Ge1 Pt1 Y2 in #11 / r²SCAN / volume-normalized absorption cross section of a small nanosphere in water (400–700 nm): 20 μm²/μm³ / volume-normalized absorption cross section of a small nanosphere in water (700–1350 nm): 4.8 μm²/μm³
Co2 Si1 Zr2 in #15 / r²SCAN / volume-normalized absorption cross section of a small nanosphere in water (400–700 nm): 15 μm²/μm³ / volume-normalized absorption cross section of a small nanosphere in water (700–1350 nm): 4.3 μm²/μm³